Simulation summary

Crystal & Symmetry & Case & Theory & Remark & Result \\
\hline
In$_2$Ga$_2$STe$_5$ & Cm, no. 8 & - & DFT (PBEsol) & - & cell volume per atom 31.2 Å^3/atom \\
C15 CaPt2 & Fd-3m & on the lattice of CaRh2 & MACE-MPA-0 (machine-learned potential) & - & wavenumber of the lowest-lying optical phonon at the Brillouin zone centre (negative if imaginary) 73.31 cm⁻¹ \\
MgCrF$_5$ & C2/c, no. 15 & - & hybrid DFT (HSE06) & - & average Mg-site bond length (7 nearest neighbors) 2.136 Å \\
C16H16N2O4 & P-1 & - & HSE06+D3(BJ) & doubtful & hole conductivity effective mass (directional harmonic mean) 2.689 m_e \\